Q: What does r2SCAN shifted to the HSE06 gap give for rhombohedral ZrLa2CaO6 in R-3?
A: The refractive index extrapolated to infinite wavelength is 1.99, the electronic contribution to the dielectric constant is 3.98, the real refractive index (589 nm) is 2.03, the long-wavelength refractive-index anisotropy is 0.053, the Δn at 589 nm is 0.056 and the constringence is 40.

Q: What does r2SCAN give for tetragonal Al2CuS4 in I-42m?
A: The width of the hyperbolic frequency range is 0.21 eV and the average interband ε₂ between 800 and 2500 nm is 3.5.

Task: estimate the r2SCAN result for monoclinic Zn2Au2Pd3 in C2/m.
Answer: real part of the relative permittivity at 633 nm -5.2 and imaginary relative permittivity (2nk) at 633 nm 14

Task: estimate the r2SCAN+rVV10 result for monoclinic Pd2Ba6HBr3 in C2/m.
Answer: avg. Bader vol. (Ba) 31.7 Å3, avg. Bader vol. (Pd) 41.3 Å3, avg. Bader vol. (H) 17.8 Å3 and avg. Bader vol. (Br) 41.2 Å3

Task: estimate the r2SCAN result for hexagonal Bi3Zr2Sc3 in P6_3/mcm.
Answer: abs(CQ) for Zr 6.17 MHz, highest pure quadrupole resonance frequency of zirconium 1.85 MHz, Vzz(Bi) 13.4 ×10²¹ V/m², EFG asymmetry (Bi) 0.70, abs(CQ) for Bi 136 MHz and highest pure quadrupole resonance frequency of bismuth 21.8 MHz

Task: estimate the r2SCAN result for monoclinic PtNiP in P2_1/m.
Answer: theoretical Eg (with SOC) 0.00 eV

Task: estimate the r2SCAN result for cubic SnZnRuCo in F-43m.
Answer: volume-normalized absorption cross section of a small nanosphere in water (400–700 nm) 22 μm²/μm³ and volume-normalized absorption cross section of a small nanosphere in water (700–1350 nm) 5.1 μm²/μm³

Q: What does r2SCAN give for tetragonal ZrAu2Ge in P4/mmm?
A: The interband part of Im ε(ω) at a photon energy of 0.5 eV is 64, the interband part of Im ε(ω) at a photon energy of 0.75 eV is 47, the interband part of Im ε(ω) at a photon energy of 1 eV is 40, the interband part of Im ε(ω) at a photon energy of 1.25 eV is 33, the interband part of Im ε(ω) at a photon energy of 1.5 eV is 31 and the interband part of Im ε(ω) at a photon energy of 2 eV is 26.